First-principles data

crystal & symmetry & system & method & remark & result \\
\hline
D03-ordered AlFe3 & - & - & PET-OMat-S (machine-learned potential) & - & lowest optical phonon at the zone centre (negative if imaginary) 200.2 cm⁻¹ \\
MgCaSeTe & R3m, No. 160 & - & PET-OMat-S (machine-learned potential) & - & lowest optical phonon at the zone centre (negative if imaginary) 85.54 cm⁻¹ \\
TiZrN2 & P-6m2, No. 187 & - & PET-OMAD-S (machine-learned potential) & - & lowest optical phonon at the zone centre (negative if imaginary) 200.3 cm⁻¹ \\
K2PdAs2 & Cmcm & - & PET-OMat-S (machine-learned potential) & - & lowest optical phonon at the zone centre (negative if imaginary) 46.26 cm⁻¹ \\
BC2N & P2221, No. 17 & (010) biaxial strain, ε = -2.4% & DFT (PBE) & - & lowest optical phonon at the zone centre (negative if imaginary) 697.8 cm⁻¹; mean electronic relative permittivity 5.589 \\
MoZrGeSi3 & Amm2, No. 38 & - & PET-MAD-S 1.6 (machine-learned potential) & - & lowest optical phonon at the zone centre (negative if imaginary) 125.5 cm⁻¹ \\
CuSbBr4 & P2/m, No. 10 & - & MACE-MPA-0+D3(BJ) (machine-learned potential) & - & lowest optical phonon at the zone centre (negative if imaginary) 28.38 cm⁻¹ \\
GaInN2 & P3m1, No. 156 & uniaxial strain ε = +2.4% along [0001] & DFT (PBEsol) & - & lowest optical phonon at the zone centre (negative if imaginary) 105.6 cm⁻¹ \\
hcp Co & P63/mmc & +1.2% biaxial strain in the (0001) plane & r2SCAN meta-GGA & doubtful: the result may have an error that comes from the set-up or the analysis & lowest optical phonon at the zone centre (negative if imaginary) -245.9 cm⁻¹ \\
WSiC2 & P3m1, No. 156 & (0001) biaxial strain, ε = +0.75% & PET-OMat-S (machine-learned potential) & - & lowest optical phonon at the zone centre (negative if imaginary) 145.3 cm⁻¹ \\
MoWO4 & Cmmm, No. 65 & uniaxial strain ε = +1.5% along [010] & DFT (PBE) & - & lowest optical phonon at the zone centre (negative if imaginary) 152.9 cm⁻¹ \\
PdNi3In2 & P-6m2 & - & PET-OMat-S (machine-learned potential) & - & lowest optical phonon at the zone centre (negative if imaginary) 35.44 cm⁻¹ \\
SnTi2PbS6 & P4/mmm, No. 123 & - & MACE-MPA-0 (machine-learned potential) & - & lowest optical phonon at the zone centre (negative if imaginary) -137.7 cm⁻¹ \\
3R-WS2 & - & [1-100], [0001] shear strain component = +2.4% & GFN1-xTB (tight binding) & - & lowest optical phonon at the zone centre (negative if imaginary) 309.3 cm⁻¹ \\
PtCoGe2 & P21, No. 4 & - & DFT-LDA & - & lowest optical phonon at the zone centre (negative if imaginary) 63.65 cm⁻¹ \\
h-BN & P63/mmc, No. 194 & (0001) biaxial strain, ε = +0.75% & rev-vdW-DF2 & - & lowest optical phonon at the zone centre (negative if imaginary) 37.27 cm⁻¹ \\